Ca6Zn5Sn (100) surface [Immm, #71], 7.7 Å film by r2SCAN meta-GGA → density of states within about 0.2 eV of the Fermi energy 0.709 states/eV per atom
Mg4P6N12S [I-43m], Cd substituting for Mg, 1 in 8 by r2SCAN meta-GGA → a-axis lattice constant 8.309 angstrom, mean dopant-site bond length (CN = 3) 2.242 angstrom, lattice volume change on a per-atom basis 0.853 %